Computed values

Compound & Symmetry & Case & Method & Result \\
\hline
tetragonal Al3Nb & I4/mmm, tetragonal & randomly distributed substitutional Nb on Al sites, 12.0 point defects per 100 sites of the D0₂₂ lattice, corresponding to 16% of the aluminum sites & DFT-PBEsol & shortest distance from Nb to the nearest Nb 2.55 Å; shortest distance from Nb to the nearest Al 2.65 Å; shortest distance from Al to the nearest Al 2.67 Å \\
hexagonal NbSi2 & P6222, hexagonal & disorder due to antisite defects, degree of long-range order η = 0.90, 1 for perfect order, 0 for a random alloy & DFT-PBEsol & shortest distance from Nb to the nearest Nb 2.61 Å; shortest distance from Nb to the nearest Si 2.48 Å; shortest distance from Si to the nearest Si 2.39 Å \\